Computed values

| crystal | space group | experiment | theory | formation energy [eV per atom] |
|---|---|---|---|---|
| ordered Ba0.375Sr0.125Ca0.5ReO3 | #6 | - | HSE | -2.00 |
| CSb7 | #12 | - | r²SCAN+rVV10 | 0.12 |
| CaMn2N2 | #164 | - | r²SCAN | -0.74 |
| C2FLi2MnO7 | #2 | - | r²SCAN+U | -1.83 |
| O7Ti4 | #1 | O7Ti4 (P-1): formation enthalpy = -3389.6 kJ/mol (298 K) | r²SCAN+U | -3.24 |
| CMn2W3 | #213 | - | r²SCAN | 0.02 |
| HfO4Sn | #29 | - | r²SCAN+rVV10 | -2.84 |
| BaAuGaSe3 | C2/m | - | r²SCAN | -1.13 |
| GaMo3N5 | Cm | - | r²SCAN | -0.50 |
| FeO(OH)·H2O | #36 | Fe(OH)3 (amorphous): formation enthalpy = -196.7 kcal/mol (298 K) | r²SCAN+U+rVV10 | -1.21 |
| BLaRu | #62 | - | r²SCAN | -0.35 |
| Hf3N5Y | #63 | - | r²SCAN | -1.81 |
| InVTe3 | P21/m | - | r²SCAN+rVV10 | -0.48 |
| LaN3Yb2 | #166 | - | r²SCAN | -1.51 |
| Cr3MgSe4 | #221 | - | r²SCAN | -0.88 |
| CCl7Tc | #2 | - | r²SCAN+rVV10 | -0.70 |